Computed values

With SG4, we obtain for cubic Sr3PBr3 (Pm-3m) an electron effective mass m* of 0.39 m0.